am-InGaZnO<sub>4</sub>, Zn atom (bonded to 5 O and 1 H; to 6 O without the defect; 2.02 Å from the defect) at an O vacancy holding one H (charge -1; as H on metal; the missing O was bonded to 1 In, 2 Ga and 1 Zn; nearest metals Ga at 2.0 Å, Zn at 2.0 Å, Ga at 2.2 Å, In at 2.4 Å and Zn at 3.3 Å) | LAK on r2SCAN geometries (remark: such values missed their lab check; a learned potential made the glass; it may ionize in a larger cell; metals trap two of the electrons, and in HSE06 such forms are almost never as stable as charge +1) | C_Q(⁶⁷Zn) -11.4 MHz